First-principles data

## CH3CH2CH2CH3 adsorbed on Si-terminated ZrSi2(021) (axes c < a < b)
rev-vdW-DF2 results
remark: this method missed its lab check
ΔE$_{ads}$ (negative for stable adsorption): -0.36 eV
energy of formation from CH$_4$(g) and H$_2$(g): 1.59 eV

## 1-methoxy-2-methyl-2-propanol adsorbed on hydroxylated α-Al2O3(0001), with 15.3 bridging OH per nm², not dissociated, surface concentration 0.73E14 cm-2
rev-vdW-DF2//r²SCAN+rVV10 results
remark: not checked against measurements
binding energy to the surface (negative if bound): -0.96 eV

## BuPO3H2 adsorbed on hydroxylated anatase TiO2(001), with 4.7 terminal OH per nm², not dissociated, surface concentration 0.78E14 cm-2
r²SCAN+rVV10 results
remark: not checked against measurements; the real surface's reconstruction is left out
binding energy to the surface (negative if bound): -1.78 eV

## SiMe3(NMe2) adsorbed on fluorinated monoclinic HfO2(001), with 7.6 bridging F per nm², not dissociated, surface concentration 0.95E14 cm-2
r²SCAN+rVV10 results
remark: not checked against measurements; one of several forms of this termination; the surface is metastable, as it has a lower form
binding energy to the surface (negative if bound): -1.32 eV

## Ti(NMe2)4 adsorbed on Si(111), with one H on each top Si atom, not dissociated, surface concentration 0.87E14 cm-2
r²SCAN+rVV10 results
remark: not checked against measurements
binding energy to the surface (negative if bound): -0.53 eV

## HfCp(NMe2)3 adsorbed on amorphous SiO2 with 4.1 F per nm², not dissociated, surface concentration 0.69E14 cm-2
rev-vdW-DF2//r²SCAN+rVV10 results
remark: not checked against measurements; one small patch, and a learned potential made the glass; the surface is metastable, as it has a lower form
binding energy to the surface (negative if bound): -0.89 eV

## BCl$_3$ bound to hydroxylated monoclinic ZrO$_2$(-111), areal density of bridging OH 4.5/nm², not dissociated, surface concentration 0.75E14 cm-2
ωB97M-V//r²SCAN+rVV10 results
remark: not checked against measurements; a bond of the surface opens
binding energy to the surface (negative if bound): -2.80 eV

## CH$_3$Br/Al$_3$Ti(110) (Al-terminated)
rev-vdW-DF2 results
remark: this method missed its lab check
ΔE$_{ads}$ (negative for stable adsorption): -0.37 eV
ΔE$_{form}$ with CH$_4$, HBr and H$_2$ gases as the energy reference: 0.39 eV

## SiCl$_4$ on unpassivated, bare Ta(110), not dissociated, surface concentration 0.81E14 cm-2
RPA@PBEsol//r²SCAN+rVV10 results
remark: not checked against measurements; at best metastable, as a reacted form is lower in r2SCAN+rVV10
binding energy to the surface (negative if bound): -0.15 eV

## GaCl$_3$/C54-TiSi$_2$(001) adsorption system with a bare substrate, not dissociated, surface concentration 0.64E14 cm-2
r²SCAN+rVV10 results
remark: not checked against measurements; the thin slab distorts; counts from the monomer, though the vapour can be largely dimers; the surface is metastable, as it has a lower form; at best metastable, as a reacted form is lower in r2SCAN+rVV10
binding energy to the surface (negative if bound): -3.31 eV

## Ru(Me-amd)2(CO)2 adsorbed on Ru(0001) precovered with 5.0 O per nm², 1.59 nm² cell, Me-amd: N,N'-dimethylacetamidinate
optB88-vdW//rev-vdW-DF2 results
remark: the same calculation in rev-vdW-DF2 missed its lab check on clean surfaces
ΔE$_{ads}$ (negative for stable adsorption): -2.92 eV
shift in adsorption energy vs. the clean surface (positive if weaker): 0.58 eV

## SiH3CH2CHCH2 adsorbed on Co/Si-terminated CoSi(100)
RPBE//rev-vdW-DF2 results
remark: the same calculation in rev-vdW-DF2 missed its lab check; some starts fell apart, so it may be short-lived
ΔE$_{ads}$ (negative for stable adsorption): -1.02 eV
ΔE$_{form}$ with CH$_4$, SiH$_4$ and H$_2$ gases as the energy reference: 2.35 eV